crystal, functional, remark, result
FeNi3(111) [Pm-3m] covered by Ta5N6(0001) [P63/mcm], r2SCAN+rVV10, -, work of separation 3.49 J/m²; shortest distance across 2.64 Å; contact potential -1.15 eV
Pm-3m TmTl(110) on Pm-3m PrCd(110), r2SCAN+rVV10, -, work of separation 2.12 J/m²; shortest distance across 3.23 Å; contact potential 0.26 eV
F-43m BP(100) on Fm-3m BaS(100), r2SCAN+rVV10, -, work of separation 1.63 J/m²; shortest distance across 1.86 Å; interface dipole 2.55 eV
Ge2ON2(100) [Cmc21] covered by ZrTe5(021) [Cmcm], r2SCAN+rVV10, this method failed a lab check: work of separation, work of separation 1.00 J/m²
R3m MoS2(0001) on Cmc21 Mg2PN3(100), r2SCAN+rVV10, -, work of separation 0.48 J/m²; shortest distance across 2.77 Å; interface dipole 0.85 eV
interface between Nb(110) and orthorhombic perovskite-type CaTiO3(001), r2SCAN+rVV10, this method failed a lab check: a work of adhesion's change between two substrates, work of separation 2.07 J/m²; work of adhesion (at most twice the metal's surface energy) 2.07 J/m²; contact angle 99 degrees
Al(100) [Fm-3m] covered by Ti2O(01-11) [P-3m1], r2SCAN+rVV10, -, work of separation 2.65 J/m²; shortest distance across 2.52 Å; contact potential -0.70 eV
InSe(0001) [P63/mmc] covered by Hf5Al3N(0001) [P63/mcm], r2SCAN+rVV10, this method failed a lab check: work of separation, work of separation 2.29 J/m²